| Crystal | Space group | System | Method | Remark | Result |
|---|---|---|---|---|---|
| breaking of the Ge-O bond in a cluster model of SiGe oxide, GeF3-OSiH3, on reaction with HCl in the aqueous phase | - | 3 further explicit waters, etchant at 1 mol/L, its parts already together, associative path | ωB97M-V/C-PCM//B3LYP-D4 | this method missed its lab check; no saddle was found, so a constrained structure stands in for it; in ωB97M-V/SMD it lies below a neighboring minimum, so is no barrier from that side | ΔG of TS1 for Ge-Cl bond formation at 25 °C with respect to the separate reactants 31.0 kJ/mol |
| one Mg atom filling a single Ir vacancy 0.8 Å beneath the Si-terminated (011) facet of IrSi | - | axes b < a < c, Mg relaxes off the site | rev-vdW-DF2 | this method missed its lab check on pure metals | substitutional energy of Mg at the Ir site (μ_Mg and μ_Ir from the pure solids) 0.01 eV; segregation energy E_seg with respect to the same type of site at a depth of 3.5 Å (negative if this site is favoured) -0.49 eV |
| hydroxylated monoclinic ZrO2 (-111) surface with a bridging OH density of 4.5 nm⁻² | - | reaction O-H* + Ru(tmm)(CO)3 → O-Ru(CO)3(tmm·H)* (Ru(tmm)(CO)3 = tricarbonyl(trimethylenemethane)ruthenium) at a full inhibitor layer of trimethoxy(propyl)silane (bound by Si(nPr)(OMe)3 + H* → SiC5H13O2* + CH4O; 2.3 per nm²), 1.33 nm² cell, gas at 10 Pa | transition-state theory on HSE06-D3(BJ)//r²SCAN+rVV10 | not checked against measurements; from a constrained structure, not a true saddle; the final products' energy is unknown; with estimated vibrations | log10 of net reaction events per site per second at 150 °C, disregarding competing reactions -39.3; log10 of net reaction events per site per second at 250 °C, disregarding competing reactions -31.9; log10 of net reaction events per site per second at 350 °C, disregarding competing reactions -26.8 |
| 2H-phase MoSe2 (P63/mmc) with 12.5% substitution of Nb for Mo (dopant density 2.0×10²¹ cm⁻³) | - | bulk layered crystal, periodic array of neutral dopants, at the undoped r2SCAN+rVV10 lattice, no spin-orbit coupling | TASK on r²SCAN+rVV10 geometries | not checked against measurements | spin-down (minority) shift on doping of the lowest branch of the split conduction band edge 0.080 eV; spectral weight carried by the lowest level split from the bottom of the conduction band, for minority spin 79 %; shift due to doping of the second-lowest minority-spin level arising from the splitting of the conduction band minimum (CBM) 0.184 eV; CBM spectral weight in the second lowest of its split levels (minority spin) 11 % |
| bare anatase-phase TiO2 (101) substrate | - | F atom (in F5Mo; bonded to Mo; F-Mo 1.81 Å; one of 2 alike) of reacted MoF6 (split into F5Mo (on O and Ti) and F (on Ti)), coverage 0.86 per nm² | r²SCAN ΔSCF on r²SCAN+rVV10 geometries | its lab check passed, but had no case like this; other products may be lower; less sure, as electrons probably drifted into a level that the hole pulls down | binding energy Eb of the fluorine 1s level with respect to the vacuum level of the surface without adsorbates (calibrated to one measured line) 691.26 eV |
| zirconium impurity at the CSL Σ5 (210)[001] symmetric tilt boundary in fcc copper | - | substituting on the most open Cu site, one solute atom per 0.86 nm² | DFT-r2SCAN | this method missed its lab check | E_seg vs. substitutional solute in bulk Cu (E_seg < 0: segregation favored) -0.99 eV |
| c-indium oxide | - | F at an interstitial site, charge -1, no free-carrier scattering, 1e20 defects/cm³ | HSE06 (partly with r²SCAN force constants) + T-matrix and Boltzmann transport | the same calculation in r2SCAN missed its lab check on dopants that give free carriers; the defect's scattering is probably a little low | κL reduction at 300 K 5.9 %; additional thermal resistivity at 300 K 4.9 m K/kW |
| C at the Rh(111)/TaN(0001) coincidence interface with N-terminated WC-type TaN | - | one solute atom per 1.00 nm², matched at 16:13 surface cells, rotated by 13.9°, TaN strained by 1.5% and 1.5% | DFT-r2SCAN | this method missed its lab check; an idealized interface, with no sites tried inside the TaN; the host has moments that may be an artifact; the fracture surfaces are metastable | free-surface minus interface segregation energy per solute atom (Rice-Wang, negative = embrittling), with the solute on the Rh fracture surface -0.51 eV; change in work of separation per area for cleavage that leaves the solute on rhodium -0.08 J/m² |
| polar orthorhombic (Pca21) HfO2 with Co on 9.38% of the cation sites and compensating vacancies on 4.69% of the O sites | - | stress-free, one quasi-random Hf29Co3O61 cell, lowest unconstrained path found for polarization reversal in 32 formula units | DFT (LDA) | not checked against measurements | ferroelectric switching barrier 7.8 meV per formula unit |
| methylated amorphous SiO2 (a model of SiOCH), with 2.8 Si-CH3 and 1.4 OH per nm² | - | reaction [C2H3O2]* + MoO2Cl2 → Cl* + [C2H3O2]MoO2Cl at a full inhibitor layer of acetic acid (bound by AcOH + OH* → C2H3O2* + H2O; 0.7 per nm²), 1.45 nm² cell | rev-vdW-DF2//r²SCAN+rVV10 | not checked against measurements; an unconfirmed saddle; one patch of a glass that a learned potential made; the slab may have a lower form | ΔE‡ relative to the separated reactants 0.88 eV; energy barrier with respect to the adsorbed state 1.31 eV |
| aqueous cleavage of the Si-N bond of SiCl(OH)2-NHSiH3 (a cluster model of nitride with leftover Cl) by water (helped by H3PO4) | - | 3 further explicit waters, etchant at 1 mol/L, associative path | ωB97M-V/SMD//B3LYP-D4 | this method missed its lab check | relative Gibbs energy of the pre-reactive complex (25 °C, separated reactants as zero) 15.6 kJ/mol; ΔG of TS1 for Si-O bond formation at 25 °C with respect to the separate reactants 45.7 kJ/mol; free energy of intermediate 1 (adduct) at 25 °C with respect to the separated reactants 38.1 kJ/mol; G(TS2, 2 H transfers) − G(separated reactants) at 25 °C 48.8 kJ/mol; Gibbs energy ΔG of the 2nd intermediate (addition complex) relative to the infinitely separated reactants at 25 °C -1.9 kJ/mol; Gibbs energy ΔG of the Si–N bond-breaking transition state TS3 at 25 °C referenced to infinitely separated reactants 16.8 kJ/mol |
| InAl7N8 | Cm | Gd on Al's site, an ordered alloy, on the 2a site with 4 N neighbours at a mean 1.91 Å | DFT-r2SCAN | - | N_unpaired (excluding 4f, q = +1) 1; N_unpaired (excluding 4f, q = 0) 0.0 |